At the LAK on r²SCAN geometries level, an O atom (bonded to 2 In, 1 Ga and 1 Zn at 2.08 to 2.12 Å) in amorphous InGaZnO4 of low density (4.75 g/cm³) (defect-free, quenched sample 6) (remark: such values missed their lab check; a learned potential made the glass) shows a NQCC C_Q for ¹⁷O of 2.54 MHz.